Simulation summary

Rh9TaPu2 in P-3m1 was studied in GGA-PBEsol, where its electronic DOS in a window of about ±0.4 eV centered on the Fermi energy equals 2.635 states/eV per atom.

Within MS-B86bl, CuBaGe3 in I4mm is found to have an electronic DOS in a window of about ±0.4 eV centered on the Fermi energy of 0.275 states/eV per atom.